Computed values

With DFT-PBEsol, we obtain for the point defect Ti_{Sc}× in ScHf2Zr4Ti (space group P4/mmm, tetragonal) (32-site supercell) an electronic density of states near the Fermi level (within about 0.4 eV) of 1.450 states/eV per atom.
Calculations on Zr substituting for Co in D019 MoCo3 (space group P63/mmc) (1 in 18) with DFT-r2SCAN (remark: doubtful) yield an electronic density of states near the Fermi level (within about 0.4 eV) of 0.819 states/eV per atom, a DOS spin polarization near E_F of -0.41 %, a net spin magnetic moment per cell of 10.57 μ_B and a largest on-site spin moment of 1.215 μ_B.
Calculations on alpha-FeSi2 with OFR2 yield an electronic density of states near the Fermi level (within about 0.4 eV) of 0.414 states/eV per atom.
Calculations on the point defect N_{C} (site 1 of 2) in Hf4C3O (space group Cmmm, orthorhombic) (1/12 substitution) with DFT-HSE06 yield an electronic density of states near the Fermi level (within about 0.4 eV) of 0.188 states/eV per atom.
Calculations on BaLaTe2 (space group P6_3/mmc, hexagonal) with vdW-DF2 yield an electronic density of states near the Fermi level (within about 0.4 eV) of 0.662 states/eV per atom.
Calculations on Nb substituting for Ta (site 4 of 5) in Ta7Mo (space group Pmmm) (1 in 28) with DFT-HSE06 yield an electronic density of states near the Fermi level (within about 0.4 eV) of 0.907 states/eV per atom.
With r²SCAN+rVV10, we obtain for FeNi5B6 (space group Amm2, orthorhombic) an electronic density of states near the Fermi level (within about 0.4 eV) of 0.304 states/eV per atom, a DOS spin polarization near E_F of -4.88 % and a largest on-site spin moment of 1.591 μ_B.
Calculations on W3Si5C8 (space group Cm, monoclinic) with r²SCAN+SOC yield an electronic density of states near the Fermi level (within about 0.4 eV) of 0.195 states/eV per atom.
Calculations on the point defect Pb_{Ag} (next to 6 Al and 3 Y) in YAgAl (space group P31m, trigonal) (1/9 substitution) with DFT-HSE06 yield an electronic density of states near the Fermi level (within about 0.4 eV) of 0.360 states/eV per atom.
Calculations on the point defect Te_{Cu} (site 1 of 2) in Cu3AsS4 (space group I-42m, tetragonal) (1/12 substitution) with DFT-HSE06 yield an electronic density of states near the Fermi level (within about 0.4 eV) of 0.267 states/eV per atom.
Calculations on Pd substituting for Cu (next to 8 Au and 4 Zn) in Au4Cu3Zn (space group C2/m) (1 in 12) with DFT-HSE06 yield an electronic density of states near the Fermi level (within about 0.4 eV) of 0.246 states/eV per atom.
With DFT-PBEsol, we obtain for the point defect Mo_{Ir} in Sr5Ir3O12 (space group P-62m, hexagonal) (1/6 substitution) (remark: doubtful: the cells may be in different spin or electronic states, so their differences needn't come from the stated change) an electronic density of states near the Fermi level (within about 0.4 eV) of 0.413 states/eV per atom.
With DFT-HSE06, we obtain for Mg12Zn2InGa3 (space group P-6, hexagonal) an electronic density of states near the Fermi level (within about 0.4 eV) of 0.341 states/eV per atom and an energy of mixing ΔE_mix (reference states: Mg6ZnGa2 and Mg6ZnIn2, both in space group P-62m) of 1.355 meV per atom.
With optB88-vdW, we obtain for the point defect V_{Ti}× (site 1 of 2) in TaTi2Sn2Se10 (space group P3m1, trigonal) (45-site supercell) an electronic density of states near the Fermi level (within about 0.4 eV) of 0.289 states/eV per atom.
Calculations on Ta2WAu (space group Ama2) with DFT-r2SCAN yield an electronic density of states near the Fermi level (within about 0.4 eV) of 1.022 states/eV per atom and an energy of mixing ΔE_mix (reference states: W3Au and Ta3Au, both in space group Pm-3n) of -7.061 meV per atom.
Calculations on Ag3O2 (space group R-3m, rhombohedral) with DFT-PBEsol yield an electronic density of states near the Fermi level (within about 0.4 eV) of 0.536 states/eV per atom.
With r²SCAN+SOC, we obtain for Nb2CN (space group P-6m2, hexagonal) an electronic density of states near the Fermi level (within about 0.4 eV) of 0.476 states/eV per atom.
With DFT-PBEsol, we obtain for Mg4MnNi7 (space group C222_1, orthorhombic) (mid pair) an electronic density of states near the Fermi level (within about 0.4 eV) of 0.841 states/eV per atom, a largest on-site spin moment of 2.727 μ_B and a pairwise interaction energy ΔE_int (positive = repulsive) of 0.052 eV.
Calculations on AuCuAl (space group Ama2, orthorhombic) with DFT-PBEsol (remark: doubtful) yield an electronic density of states near the Fermi level (within about 0.4 eV) of 0.259 states/eV per atom.
Calculations on LaY2Ga2 (space group Fmmm, orthorhombic) with DFT-PBEsol yield an electronic density of states near the Fermi level (within about 0.4 eV) of 0.991 states/eV per atom.
Calculations on Ba2SrAu3Zn6Ga3 (space group Fmm2, orthorhombic) with r²SCAN+D4 yield an electronic density of states near the Fermi level (within about 0.4 eV) of 0.450 states/eV per atom.
With DFT-PBEsol, we obtain for YSn2 (space group Fddd, orthorhombic) an electronic density of states near the Fermi level (within about 0.4 eV) of 0.484 states/eV per atom.
With vdW-DF-cx, we obtain for the point defect As_{Si} (13-fold site) in Zr5Si4 (space group P6_3/mcm, hexagonal) (1/16 substitution) an electronic density of states near the Fermi level (within about 0.4 eV) of 0.485 states/eV per atom.
With DFT-r2SCAN, we obtain for Ti3NSe (space group Cmcm, orthorhombic) an electronic density of states near the Fermi level (within about 0.4 eV) of 0.595 states/eV per atom.
Calculations on Zr6VTe2 (space group P-62m, hexagonal) with DFT-HSE06 yield an electronic density of states near the Fermi level (within about 0.4 eV) of 0.592 states/eV per atom.
With DFT-HSE06, we obtain for a neutral Am vacancy in AmCl3 (space group P63/m) (24-atom cell) (remark: doubtful) an electronic density of states near the Fermi level (within about 0.4 eV) of 0.425 states/eV per atom and a DOS spin polarization near E_F of 93.24 %.
With DFT-PBEsol, we obtain for RuCo2PtAl4 (space group R-3m, rhombohedral) an electronic density of states near the Fermi level (within about 0.4 eV) of 0.437 states/eV per atom.
With DFT-PBEsol, we obtain for Ca2HfIr3 (space group P6_3/mmc, hexagonal) an electronic density of states near the Fermi level (within about 0.4 eV) of 0.649 states/eV per atom.
Calculations on the point defect Se_{P} in Pa3P4 (space group I-43d, cubic) (1/16 substitution) with DFT-r2SCAN yield an electronic density of states near the Fermi level (within about 0.4 eV) of 1.373 states/eV per atom.
With TM, we obtain for ZrIr2Pd (space group P4/mmm, tetragonal) an electronic density of states near the Fermi level (within about 0.4 eV) of 0.686 states/eV per atom.
With optB86b-vdW, we obtain for Ti3Te2 (space group I4/mmm) an electronic density of states near the Fermi level (within about 0.4 eV) of 0.875 states/eV per atom.
Calculations on Ca substituting for Sr (site 1 of 2) in Sr8Sb5Te (space group I-4) (1 in 16) with DFT (LDA) yield an electronic density of states near the Fermi level (within about 0.4 eV) of 0.555 states/eV per atom.